Calculated properties

Task: estimate the DFT (r2SCAN) result for hexagonal AlMo3O6 [No. 189].
Answer: enthalpy of formation -1.9 eV per atom

Task: estimate the DFT (r2SCAN) result for tetragonal Al2RhO5 [No. 123] (remark: the magnetic order is undecided).
Answer: max. atomic moment 0.69 μB, magnetisation μ0M 0.00 T, spin polarization ratio at the Fermi energy (absolute value) 0.00 % and energy of the lowest non-ferromagnetic order relative to the ferromagnetic state -1 meV per magnetic atom

Task: estimate the HSEsol result for In3MoO6 [R3].
Answer: calculated bandgap 0.8 eV

Q: What does DFT (r2SCAN) give for trigonal MgHfAl [No. 143] (remark: the magnetic order is undecided)?
A: The max. atomic moment is 0.21 μB, the magnetisation μ0M is 0.01 T and the spin polarization ratio at the Fermi energy (absolute value) is 3 %.